Formula; Theory; Remark; Result
fcc Cu(111)/tetragonal SnO2(101) junction, fit 2; r2SCAN+rVV10; this method failed a lab check: work of separation; work of separation per unit area 1.80 J/m²
Ir/AlAs(110) interface; r2SCAN with HSE06 band edges; "this method failed a lab check: a barrier's change between two contacts on one III–V crystal; this method failed a lab check: a barrier's change between two nitrides or other such compounds on Si or Ge"; "φBn 1.00 eV; φBp 0.991 eV"